DFT results

ZnGaAlS4 in I-4 by r2SCAN+rVV10 -> ΔH_f -1.05 eV/atom